When an O atom (bonded to 2 In, 1 Ga and 1 Zn; 3.60 Å from the defect) at an O vacancy (charge 0; the missing O was bonded to 3 In and 1 Zn; nearest metals Zn at 1.7 Å, In at 1.8 Å, In at 2.6 Å, In at 3.1 Å and In at 3.3 Å) in amorphous InGaZnO4 (cooled at 3 K/ps) is calculated with HSE06 on r2SCAN geometries (remark: such values missed their lab check; a learned potential made the glass), the ¹⁷O quadrupole coupling constant (C_Q) is 1.76 MHz.